Calculated properties

orthorhombic K2Mg3SiP4 (C222, no. 21) by DFT (r2SCAN) → rigidity modulus 15 GPa, Young's modulus (Y) 37 GPa